Computed values

Formula; Space group; System; Method; Remark; Result; experiment
Al1 Na1 Se2; C2; -1.2% uniaxial strain along [010]; r2SCAN; without LO-TO splitting; ω_max(Γ) 443 cm^-1; -
Au5 Mn1; P-62m; +2.25% shear strain between [0001] and [1-100]; PBEsol; -; "density of electronic states g(E) within roughly 0.2 eV on either side of the Fermi level 0.434 states/eV per atom; spin polarization near the Fermi level -30.87 %; largest atomic spin magnetic moment 4.086 Bohr magnetons; strain energy Es 0.995 meV per atom; shear stress σs 0.807 GPa"; -
Mo1 Rh2 Zr3; P4/mmm; -; PBEsol; -; heat of formation -0.56 eV atom⁻¹; -
Cu2 Rh1 Ti1; P4/nmm; -; r2SCAN; -; volume 13.3 Å³ per atom; -
Ge2Bi2S5; P-3m1; -; HLE16; -; effective mass of electrons 0.31 m_e; -
TaB2; R-3m; -; r2SCAN; -; calculated electronic band gap 0.00 eV; TaB2 (phase not stated): band gap = 0 eV (metallic, no gap)
Bi1 In1 S3; C2/m; -; HSE06+D3(BJ); -; heat of formation -0.58 eV atom⁻¹; -
Al1 Sc1 Si1; Cmcm; -; r2SCAN; -; volume 17.2 Å³ per atom; -